| Formula | Symmetry | Case | Method | Result |
|---|---|---|---|---|
| orthorhombic B4NAs3 | #25 | - | HSE03 | mean atomic volume 11.5 A^3/atom |
| monoclinic CoAsO4 | #12 | (100) in-plane biaxial strain of +1.2% | rVV10 | total energy per atom referenced to zero strain 4.246 meV atom⁻¹; mean in-plane normal stress in the tension-positive convention 5.209 GPa |
| trigonal Sr3NbSn2O9 | #164 | in the Ba3NbSn2O9 lattice | MACE-MPA-0 (machine-learned potential) | lowest q = 0 optical phonon frequency ν_opt (minus sign if imaginary) -115.4 cm-1 |
| orthorhombic Sc4NS3 | #65 | - | PET-MAD-S 1.6 (machine-learned potential) | lowest q = 0 optical phonon frequency ν_opt (minus sign if imaginary) 146.2 cm-1 |